r2SCAN gives SrEu2Cl6 [I4/mmm] (remark: the magnetic order is undecided) a net magnetic moment of 1.56 μB/atom.
r2SCAN gives SrGa2H2 [P-3m1] a net magnetic moment of 0.00 μB/atom.